Calculated properties

We ran MACE-MPA-0 (machine-learned potential) on Ba2SnSiS6 in C2, no. 5 (remark: doubtful: the cell and its end members may not have kept one structure) and found that its mixing enthalpy with respect to C2/m BaSiS3 and C2/m BaSnS3 is 17.50 meV per atom. We ran PBEsol on the (10-10) face of ScAu5 in P-62m, no. 189 (d_slab = 17.3 Å) and found that its calculated band-gap energy is 0.00 eV. We ran r²SCAN on Pb6S2SeTe3 in C2/m, no. 12 and found that its lattice constant a is 7.702 Å, its unit-cell parameter b is 13.34 Å, its cell length c is 7.692 Å, its mass per unit volume is 7.888 g/cm^3, its avg. NN distance r_NN is 3.080 Å and its interaxial angle β in the conventional cell is 109.5 degrees. When In4Bi3SbS8 in R-3m, no. 166 is calculated with r²SCAN, the heat of formation is -0.51 eV atom⁻¹.